crystal; space group; system; functional; remark; vertical photoionization energy (electron release from charge -3) [eV]; vertical emission energy if radiative (hole capture at charge -3) [eV]
polar orthorhombic hafnia; Pca21, #29; Ta-on-Hf substitution (TaHf), net spin 1 μB at charge -2 and 0 μB at charge -3, in a metastable form at charge -3; HSE; "one charge is never the lowest (negative U); such energies were too low in their lab check"; 2.02; 4.07